Formula & Case & Method & Remark & Result \\
\hline
a bilayer of WSSe (S-W-Se from the bottom) on WSe2 in AbA CaC stacking & sites lettered from the bottom, anions in capitals, strained to a common lattice & HSE06-D3(BJ) on r²SCAN+rVV10 geometries & not checked against measurements & potential step ΔV (upper minus lower vacuum) 743.0 mV \\
parallel-stacked ZrS2 (top)/GaSe (bottom) bilayer in the AbbA BcA configuration & stacking order: bottom → top, anions: uppercase, in-plane lattices: strained to match & HSE06-D3(BJ) on r²SCAN+rVV10 geometries & not checked against measurements & potential step ΔV (upper minus lower vacuum) -19.2 mV \\
bilayer of WSSe (S-W-Se from the bottom) on MoSSe (Se-Mo-S from the bottom) in AbA CbC stacking & stacking order: bottom → top, anions: uppercase, in-plane lattices: strained to match & rev-vdW-DF2 & not checked against measurements & potential step ΔV (upper minus lower vacuum) 20.0 mV; rigid-layer shear mode frequency 15.8 cm⁻¹; LB mode frequency (rigid-layer approximation) 28.3 cm⁻¹ \\
bilayer of H-MoSTe (Te-Mo-S from the bottom) on WSe2 in AbA BcB stacking & stacking order: bottom → top, anions: uppercase, in-plane lattices: strained to match & HSE06-D3(BJ) on r²SCAN+rVV10 geometries & not checked against measurements & potential step ΔV (upper minus lower vacuum) -1567.6 mV \\
5-layer stack of WS2 in AbA CaC AbA BcB CbC stacking & stacking listed bottom to top, anions in uppercase & HSE06-D3(BJ) on r²SCAN+rVV10 geometries & not checked against measurements & potential step ΔV (upper minus lower vacuum) -50.8 mV; perpendicular 2D polarization P⊥ (positive from bottom to top) -0.450 pC/m \\
a 4-layer stack of WSe2 in AbA BaB AcA CaC stacking & sites lettered from the bottom, anions in capitals & HSE06-D3(BJ) on r²SCAN+rVV10 geometries & not checked against measurements & potential step ΔV (upper minus lower vacuum) -46.5 mV; perpendicular 2D polarization P⊥ (positive from bottom to top) -0.412 pC/m \\
bilayer of H-WSTe (Te-W-S from the bottom) on WSe2 midway between AbA BaB and AbA CbC stacking & stacking order: bottom → top, anions: uppercase, in-plane lattices: strained to match & HSE06-D3(BJ) on r²SCAN+rVV10 geometries & not checked against measurements & potential step ΔV (upper minus lower vacuum) -1443.4 mV \\
3-layer H-phase MoTe2 with the stacking sequence AbA-BaB-AbA & stacking listed bottom to top, anions in uppercase & HSE06-D3(BJ) on r²SCAN+rVV10 geometries & not checked against measurements & potential step ΔV (upper minus lower vacuum) 0.0 mV; perpendicular 2D polarization P⊥ (positive from bottom to top) 0.000 pC/m \\
AbA BcB CaC AbA BcB CaC AbA BcB-stacked 8-layer MoS2 & stacking listed bottom to top, anions in uppercase & HSE06-D3(BJ) on r²SCAN+rVV10 geometries & not checked against measurements & potential step ΔV (upper minus lower vacuum) -365.3 mV; perpendicular 2D polarization P⊥ (positive from bottom to top) -3.234 pC/m \\
antiparallel bilayer of SnS2 on ZrS2 in AbC CbA stacking & stacking order: bottom → top, anions: uppercase, in-plane lattices: strained to match & rev-vdW-DF2 & not checked against measurements & potential step ΔV (upper minus lower vacuum) 96.9 mV \\
parallel bilayer of SnS2 on HfS2 in AbC CaB stacking & stacking order: bottom → top, anions: uppercase, in-plane lattices: strained to match & rev-vdW-DF2 & not checked against measurements & potential step ΔV (upper minus lower vacuum) 90.2 mV \\
AbC AcB-stacked antiparallel bilayer HfSe2 & -4% in-plane biaxial strain, sites labeled bottom to top, uppercase for anions and lowercase for cations & optB86b-vdW & not checked against measurements; rough, as the gap is nearly or fully closed & potential step ΔV (upper minus lower vacuum) 13.8 mV; rigid-layer shear mode frequency 11.2 cm⁻¹; LB mode frequency (rigid-layer approximation) 27.4 cm⁻¹; atom-averaged electrostatic potential of the upper layer minus that of the lower layer -2.3 mV \\